r2SCAN+rVV10 gives SrCa2Ni3 (space group C2/m, No. 12) (remark: the magnetic order is undecided) a magnetization M of 0.07 μB/atom.